Simulation summary

Crystal, Symmetry, System, Functional, Calculated E_g [eV]
cubic YZrLi2, "Fm-3m, no. 225", on the lattice of YZrZn2, HSE06 hybrid DFT, 0.00